Compound, Symmetry, System, Theory, Bulk modulus [GPa], experimental value
RbZnP, P63/mmc, -, optB88-vdW, 34, -
Ta5V5Ru2, Pmma, (2+2) SL, PET-MAD-S 1.6 (machine-learned potential), 180, -
Pb2CdSnSe2S2, Pm, 1 + 1 superlattice, MACE-MPA-0 (machine-learned potential), 45, -
zinc blende mercury selenide, -, -, DFT (r2SCAN), 50, bulk modulus 51.7 GPa (zincblende)